Computed values

crystal  space group  case  method  result
orthorhombic tin monosulfide  Pnma  ε_biax = +3% in the (001) plane, all other strains zero  r²SCAN  total energy per atom referenced to zero strain 8.454 meV atom⁻¹; mean in-plane stress σ_∥ (positive = tensile) 1.597 GPa
Cs4TlBr5  I4  under biaxial strain of +1% in the (001) plane  LDA  total energy per atom referenced to zero strain 1.438 meV atom⁻¹; mean in-plane stress σ_∥ (positive = tensile) 0.558 GPa
rock-salt barium oxide  Fm-3m  under biaxial strain of -1.2% in the (001) plane  optB88-vdW  total energy per atom referenced to zero strain 3.219 meV atom⁻¹; mean in-plane stress σ_∥ (positive = tensile) -2.005 GPa
Rb4HClBr2  P2/m  uniaxial strain ε = -1% along [001]  r²SCAN  total energy per atom referenced to zero strain 0.172 meV atom⁻¹; tension-positive uniaxial stress -0.147 GPa
ordered Sc0.6Ga0.2Al0.2N  R3m  uniaxial strain ε = +1.5% along [0001]  GGA-PBEsol  total energy per atom referenced to zero strain 2.356 meV atom⁻¹; tension-positive uniaxial stress 3.944 GPa
ordered MgS0.4Te0.6  I-4m2  +1.8% shear, axes [110] and [001]  BLYP  total energy per atom referenced to zero strain 0.674 meV atom⁻¹; tangential stress 0.394 GPa
orthorhombic copper monotelluride  -  under biaxial strain of +1.5% in the (001) plane  r2SCAN+rVV10  total energy per atom referenced to zero strain 2.648 meV atom⁻¹; mean in-plane stress σ_∥ (positive = tensile) 1.186 GPa
ordered Sc0.25Ga0.5Al0.25N  Cmmm  under biaxial strain of +1% in the (010) plane  mBEEF  total energy per atom referenced to zero strain 2.710 meV atom⁻¹; mean in-plane stress σ_∥ (positive = tensile) 3.310 GPa